With DFT (PBEsol), we obtain for Sc-doped wurtzite AlN with Sc on 33.3% of cation sites ((0001) film, equibiaxial strain +3%, one SQS realization (Al32Sc16N48), lowest unconstrained path found for polarization switching in 48 f.u.) (remark: not checked against measurements) an activation barrier for ferroelectric switching of 31.0 meV per formula unit.